We ran r²SCAN+rVV10 on a surface Cu atom (bonded to 9 Cu, and to F of the adsorbate; level with the adsorbate-free surface's top heavy atom; one of 3 alike) beside reacted ClF (split into F (on Cu) and Cl (on Cu)) on clean Cu(111) surface (surface concentration Γ = 1.14 nm⁻²) (remark: other products may be lower) and found that its min. Cu-Cu bond distance is 2.46 angstrom, its d_max(Cu–Cu) is 2.62 angstrom and its Cu(surface)-F(adsorbate) bond distance is 2.09 angstrom.